{"formula": "InSn", "sg": "#67", "case": "biaxially strained by -4.5% in the (100) plane", "xc": "PBE", "remark": "doubtful: the k-mesh, or the interpolation on it, may be too coarse", "average DOS within approximately ±0.2 eV of the Fermi level [states/eV per atom]": 0.556, "Fermi velocity averaged over the Fermi surface [10⁵ m/s]": 9.270}
{"formula": "NbSSe", "sg": "#164", "xc": "PBE+D3(BJ)", "E_form [eV/atom]": -1.00}